Task: estimate the HSE06 on r2SCAN geometries result for an In atom (bonded to 6 O; 3.53 Å from the defect) at an O vacancy holding two H (charge 0; as two H on metals; the missing O was bonded to 2 In, 1 Ga and 1 Zn; nearest metals Ga at 1.8 Å, In at 2.2 Å, In at 2.3 Å, Zn at 2.3 Å and In at 3.6 Å) in a-InGaZnO₄ (cooling rate 270 K/ps) (remark: such values missed their lab check, which had only other elements; a learned potential made the glass).
Answer: ¹¹⁵In nuclear quadrupole coupling constant (C_Q) -234 MHz